HSE06+D3(BJ) predicts that Zr3S3Se2Te in P3m1 (biaxially strained by +0.8% in the (0001) plane) has a computed Eg of 0.0 eV.
GGA-PBEsol predicts that Ti3Co2Cu2 in I4/mmm (at 9 GPa) (remark: doubtful) has a net magnetization of 0.0 μB per atom.
DFT-LDA gives cesium hexafluoromanganate(IV) in P-3m1 a maximum local spin moment of 2.632 μB.
GGA-PBEsol predicts that NdNiAl2 in Cmcm (-1% uniaxial strain along [001]) has an atomic volume of 18 Å3/atom.
r2SCAN+rVV10 predicts that Ca2RuRhO6 in C2/m has a density of states N(E) averaged over approximately EF ± 0.2 eV of 0.636 states/eV per atom.
rVV10 predicts that face-centered cubic argon (biaxially strained by +0.8% in the (111) plane) has a CBM effective mass of 0.54 m_0. As measured, unstrained Ar (solid, Fm-3m) has an electron mass of 0.5 m_e (from Wannier series of Xe impurity, impurity exciton spectra).
r2SCAN+D3(BJ) predicts that titanium nitride bromide in R-3m has a C33 of 54.20 GPa, a C44 of 9.62 GPa and a ν (Hill average) of 0.302.
DFT-LDA predicts that Mn2Au3 in I4/mmm (biaxially strained by +1% in the (001) plane) has an atomic volume of 16 Å3/atom.
PET-OMAD-S (machine-learned potential) predicts that Ba3Y4O9 in R3 has an atomic volume of 17 Å3/atom.
HISS gives Ba2PtCu in R3m a computed Eg of 0.0 eV.
r2SCAN0 gives CO2 in Pbcn a computed Eg of 9.5 eV.
r²SCAN gives Nb5MnIr4 in P4/mmm an enthalpy of formation of -0.4 eV/atom.
GGA-PBEsol predicts that zinc sulfide in P3m1 (biaxially strained by +2% in the (10-10) plane) has a CBM effective mass of 0.16 m_0. Measurements on unstrained ZnS (phase not stated) find an electron mass of 0.28 m_e (300 K).
r²SCAN gives B2 plutonium monoselenide a net magnetization of 3.0 μB per atom.
PBEsol+DMFT gives SrPd4O8 in R-3m (cell parameters taken from SrNi4O8) (remark: doubtful: a control may not isolate what it is meant to, or may not be quite as described) a maximum dynamically screened moment of a d shell in the paramagnetic state of 0.439 μB.
GGA-PBEsol gives Cr8Ir in I4/mmm a density of states N(E) averaged over approximately EF ± 0.2 eV of 1.034 states/eV per atom.
PBEsol+SOC gives Be8HfTi3 in Fmmm an atomic volume of 12 Å3/atom.
r²SCAN predicts that K2TaAlO6 in Fm-3m (-1.5% uniaxial strain along [001]) has a density of states N(E) averaged over approximately EF ± 0.2 eV of 0.583 states/eV per atom, a strain-induced change in total energy of 2.275 meV atom⁻¹ and a longitudinal stress in uniaxial tension (+) or compression (−) of -4.216 GPa.
PET-OMat-S (machine-learned potential) predicts that KSc2I6 in P-31m has an incompressibility of 10 GPa.
B1WC gives GaInPAs in Pmm2 (under 0.5 GPa pressure) a computed Eg of 1.1 eV.
BLYP gives SrLaZn2Si2 in P-3m1 an atomic volume of 25 Å3/atom.
GGA-PBEsol gives Fe2In in P-3m1 (cell parameters taken from Fe2Al) an incompressibility of 316 GPa.
GGA-PBEsol gives Cr4GaTe4Se4 in F-43m (on the lattice of Mo4GaTe4Se4) a net magnetization of 0.1 μB per atom.
DSH gives Pb2MgZnTe4 in Pm a computed Eg of 1.8 eV.